According to r2SCAN+rVV10, BiCd₂AlO₆(11-2) surface (space group P2₁/c) has a surface energy σ of 1.42 J/m².

According to r2SCAN, Nb₂Al₃(111) surface (space group Fdd2) has a surface energy σ of 1.99 J/m².

According to r2SCAN+rVV10, LiSbBr4 (space group P2/m) has a bulk modulus K of 17 GPa.

According to r2SCAN, Sc2Cd3Si (space group Pmc21) has a volume of 20.7 Å³/atom.

At the r2SCAN level, a neutral missing oxygen atom in Ti₂Si₂O₇ (space group C2/m) (O-rich) shows a formation enthalpy of 5.30 eV.

At the r2SCAN level, Ba₃SrNb₂O₉(10-14) surface (space group P6₃/m) shows an ionization potential (semilocal DFT) of 5.61 eV and an electron affinity (semilocal DFT) of 1.48 eV.

At the r2SCAN level, Nb₃₆MnSi₂₃(011) surface (space group Pmm2) shows a surface energy σ of 2.23 J/m².

At the r2SCAN level, La₂MgCu₂(211) surface (space group P4/mbm) shows a surface energy σ of 0.91 J/m².